Simulation summary

a vacancy of W in free-standing monolayer WSe2 (2H) under 2% biaxial compression was studied in HSE06 hybrid DFT (remark: not checked against measurements), where its formation energy when neutral (from bcc W) equals 6.20 eV, its formation energy when neutral (W-rich) equals 6.20 eV and its formation energy when neutral (Se-rich) equals 4.29 eV.
Within HSE06 ΔSCF on r²SCAN+rVV10 geometries, a surface O atom (bonded to 2 Si; 0.4 Å below the surface's top heavy atom; one of 16 alike) of α-cristobalite SiO2(101) with 4.9 Si-H per nm² (remark: its lab check passed, but had no case like this) is found to have a core-level O 1s binding energy (from the vacuum level, calibrated to one measured line) of 537.70 eV and a core-level O 1s binding-energy shift (relative to the substrate's own line) of 0.07 eV.
Within LAK on r²SCAN geometries, a Ga atom (bonded to 4 O at 1.83 to 1.86 Å) in amorphous InGaZnO4 (cooled at 270 K/ps) (defect-free, quenched sample 3) (remark: such values missed their lab check; a learned potential made the glass) is found to have a quadrupole coupling C_Q of ⁷¹Ga of 9.5 MHz.
A C atom (bonded to O and Ru, and to 3 Mo of the surface; one of 3 alike) of intact adsorbed tricarbonyl(2,3-dimethylbutadiene)ruthenium on adsorbate-free Mo (110) facet (coverage 0.89 per nm²) was studied in PBEsol ΔSCF on r²SCAN+rVV10 geometries (remark: not checked against measurements; at best metastable, as a reacted form is lower), where its core-level C 1s binding-energy shift (relative to C bonded to O and Ru in gaseous Ru(dmbd)(CO)3, after adding the adsorbate-free surface's work function) equals -3.28 eV.